DFT results

According to r2SCAN+rVV10, CHF3 adsorbed on bare bixbyite Y2O3(111) (coverage 0.52 per nm², intact) has a d_min(F_ads-Y_surf) of 2.61 Å, a largest adsorption-induced change in C-F bond length of 0.033 Å and a largest adsorption-induced change in C-H bond length of 0.004 Å.